Calculated properties

At the PBEsol level, the band of the Ge-Cl stretch of Cl bonded to Ge (one mode per cell) at the reacting site before the step H* + Cl* → HCl(g) (at the two atoms of one dimer (Si-H and Ge-Cl)) on otherwise pristine 2×1-reconstructed silicon (001) surface (cell covering 2.4 square nanometres) shows an average interatomic distance in the bonds that stretch of 2.191 Å.
At the rev-vdW-DF2 level, the band of the symmetric C-H stretch of CH3 bonded to O (3 modes per cell) at the reacting site after the step O-H* + Hf(OMe)4 → O-Hf(OMe)3* + MeOH on (0001)-oriented α-Al2O3 with a hydroxylated surface (15.3 bridging OH sites/nm²) (cell covering 1.4 square nanometres) (remark: the product may have lower forms) shows an average interatomic distance in the bonds that stretch of 1.109 Å.
According to rev-vdW-DF2, the band of the antisymmetric Si-N stretch of N bonded to two C and Si (one mode per cell) at the reacting site after the step N-H* + SiMe2(NMe2)2 → N-SiMe(NMe2)2* + CH4 on (0001) face of beta-Si3N4 carrying 6.0 NH2 sites and 6.0 NH sites per nm² (cell covering 1.5 square nanometres) (remark: the product may have lower forms) has an average interatomic distance in the bonds that stretch of 1.750 Å.
According to r2SCAN+rVV10, the band of the antisymmetric C-H stretch of CH3 bonded to Si (11 modes per cell) on amorphous SiO2 with 4.1 Si-CH3 per nm² (1.5 nm² cell) (remark: one small patch, and a learned potential made the glass) has an average interatomic distance in the bonds that stretch of 1.092 Å and a Cartesian interatomic force constant along the bond of 30.6 eV/Å².
At the rev-vdW-DF2 level, the band of the antisymmetric Mo-O stretch of O bonded to Mo (mixed with the twist of NH2 bonded to Al and Mo; one mode per cell) at the reacting site after the step N-H* + MoO2Cl2 → N-MoO2Cl* + HCl on saturated AlN(10-10) with one Al–NH2 bond per topmost Al and one N–H bond per topmost N (cell covering 0.9 square nanometres) (remark: the product may have lower forms) shows an average interatomic distance in the bonds that stretch of 1.738 Å.
According to rev-vdW-DF2, the band of the Si-Si stretch of SiH3 bonded to Si (mixed with the Ge-Si stretch of SiH2 bonded to Ge and Si; one mode per cell) at the reacting site after the step Si2H6(g) → Si2H5* + H* (at two bonded surface atoms (bare Ge and bare Ge)) on otherwise H-covered Ge(110) (1.4 nm² cell) (remark: the product may have lower forms) has an average interatomic distance in the bonds that stretch of 2.351 Å.